When a Se vacancy with added NH near the interface of amorphous HfO2 on monolayer WSe2 (1.6 Å into the monolayer WSe2 from interface 1) is calculated with r²SCAN+rVV10 (remark: one site in one model; the passivant doesn't stay bonded at the defect; not checked against measurements), the E_b (positive if bound) relative to an isolated NH radical at fixed charge -2 is 6.24 eV and the binding energy (positive if bound) relative to a free NH radical (Fermi level at the CBM of monolayer WSe2) is 6.19 eV.
We ran hybrid DFT (HSE06) on substitutional Si on the C site near the SiO₂/4H-SiC(11̄00) interface (0.7 Å past interface 1 into 4H-SiC, position bonded to 4 silicon atoms) (remark: one site in one model; includes a wider rearrangement of the stack; this method missed its lab check; includes rebonding) and found that its vertical +2 → +1 trap level referenced to the VBM of 4H-SiC is 1.65 eV, its relaxation energy after the vertical transition from charge +2 to +1 is 1.01 eV, its vertical +1 → +2 trap level referenced to the VBM of 4H-SiC is -0.12 eV, its relaxation energy after the vertical transition from charge +1 to +2 is 0.77 eV and its mass-weighted displacement ΔQ between charge states +2 and +1 is 2.1 amu^½ Å.
We ran PBEsol on r²SCAN geometries on Cr diffusion by exchange with a vacancy in Ru₂Al₃ (I4/mmm) (on the Ru sublattice, in a pair with one Ru vacancy) (remark: not checked against measurements; an upper bound; activation energies built on it missed their lab check) and found that its activation energy for migration within the (001) plane is 3.11 eV, its upper bound on the barrier to 3D long-range migration, E_m is 6.47 eV and its highest saddle-point energy for solute jumps, relative to the most stable solute–vacancy pair is 2.81 eV.
We ran LAK on r²SCAN geometries on an O atom (bonded to 3 Ga at 1.88 to 1.90 Å) in amorphous In-Ga-Zn oxide (In:Ga:Zn = 1:4:1) (defect-free, quenched sample 6) (remark: such values missed their lab check; a learned potential made the glass) and found that its ¹⁷O quadrupole coupling constant (C_Q) is 5.76 MHz.
When an In atom (neighbours O at 2.03 and 2.05 Å; H at 2.30 Å; nearest metal Zn at 3.17 Å; 2.3 Å from the defect) with the most spin in its sphere at an O vacancy holding one H (charge 0; as H on metal; the missing O was bonded to 1 In and 2 Zn; nearest metals Zn at 1.8 Å, Zn at 1.9 Å, In at 2.5 Å, Zn at 2.8 Å and In at 3.0 Å) in amorphous In-Ga-Zn oxide (In:Ga:Zn = 1:1:4) is calculated with LAK on r²SCAN geometries (remark: a learned potential made the glass; this form is never the stable one in HSE06), the integrated s spin density within the atom's PAW sphere is 0.197 electrons, the atomic p spin population (PAW sphere) is 0.097 electrons and the net spin of d character in the atom's projector augmented-wave sphere is -0.007 electrons.
When the reaction Ru(C2H5)Cp(CO)2* → Ru(cyclo[CCHCHCHCH])(C2H5)(CO)2* + H* on Ru(0001) precovered with 7.5 CO per nm² (1.59 nm² of surface per periodic cell) is calculated with harmonic transition-state theory on r²SCAN+rVV10//rev-vdW-DF2 (remark: the same calculation in rev-vdW-DF2 missed its lab check on clean surfaces' barriers; may be too fast, as any rise to the separated fragments isn't counted), the log10 of the forward rate constant in s⁻¹ at 200 °C is 8.9, the log10 of the forward rate constant in s⁻¹ at 300 °C is 9.5, the log10 of the forward rate constant in s⁻¹ at 400 °C is 10.0 and the decadic logarithm of the reactive sticking coefficient at 300 °C in the absence of blocking by the layer is 0.0.
We ran DFT (r2SCAN) on an O vacancy holding one H in amorphous Al-Sn-Zn oxide (Al:Sn:Zn = 1:2:4) (charge -1, with H bonded to Zn at 1.77 Å, Sn at 1.93 Å, and 2.58 Å from the nearest O) (remark: a learned potential made the glass; this method's wavenumbers just missed their lab check) and found that its highest-frequency H vibrational mode (harmonic) is 1284 cm⁻¹ and its q_Bader(H) is -0.48 e.
We ran HSE06 on r²SCAN+rVV10 geometries on monoclinic (P21/c) Hf0.5Zr0.5O2 with Al on 12.5% of the cation sites and compensating vacancies on 3.12% of the O sites (clamped to the polar phase's (111) plane at 0% biaxial strain, in its own lowest orientation, one quasi-random Hf14Zr14Al4O62 cell) (remark: not checked against measurements; the polar phase is strongly distorted; a more distorted form of the stress-free polar phase is lower; the monoclinic phase is strongly distorted) and found that its ΔE vs. polar Pca21 film is -28.9 meV per formula unit.
We ran r²SCAN+rVV10 on a surface Si atom (bonded to 3 O, and to O of the adsorbate; 0.5 Å below the adsorbate-free surface's top heavy atom) beside reacted acetylacetone (enol) (turned into C5H9O2 (with H from the slab, on Si)) on low (α) cristobalite SiO₂(101) with 4.9 Si-H per nm² (0.61 nm⁻² coverage) (remark: other products may be lower) and found that its shortest Si–O bond length is 1.61 angstrom, its maximum Si–O bond length is 1.62 angstrom and its r(Si_surf–O_ads) is 1.62 angstrom.
We ran RPBE//r²SCAN+rVV10 on the reaction Ga* + 3 F* + 3 C2H6(g) → Ga vacancy + Ga(C2H5)3(g) + 3 HF(g) at a top Ga atom (originally bonded to 5 F) on GaF₃(011̄2) surface at its five-coordinated site (simulation cell with a 2.01 nm² cross-section parallel to the surface) (remark: r2SCAN+rVV10 missed its lab check on which materials etch) and found that its ΔE_rxn per atom removed (overall reaction) is 5.44 eV.
We ran RPBE on r²SCAN geometries on one impact of a neutral 25 eV Xe atom on clean Cu(111) surface (normal incidence, impact line 0.71 Å from one top Cu atom and 1.90 Å from another top Cu atom, slab at 0 K, at peak force on the projectile) (remark: not checked against measurements; one trajectory, not a mean) and found that its potential energy relative to the slab at rest and the projectile at infinity is 10.29 eV.
When the gas-phase dissociative electron attachment e⁻ + Y(vinyl)3 → Y(vinyl)2 + C2H3⁻ is calculated with ωB97M-V//ωB97X-D3(BJ) (remark: not checked against measurements), the thermochemical threshold E_th(0 K) is 2.89 eV.